trimethylsilylated α-cristobalite SiO2(101) (2.4 OSiMe3/nm², 2.4 OH/nm²), C atom (in C4F6; bonded to 2 C and F) of reacted hexafluorobutadiene (turned into C5H3F6 (with CH3 from the slab, on Si)), coverage 0.61 × 10¹⁴ cm⁻²; r²SCAN on r²SCAN+rVV10 geometries (remark: one of several forms of this termination; other products may be lower); Bader effective charge of carbon in the ground state 0.79 e; atoms-in-molecules (AIM) charge on C with the core vacancy present and its charge counted -0.48 e; increase in the adsorbate's Bader electron population with the core hole (an overestimate of the charge transfer) 0.20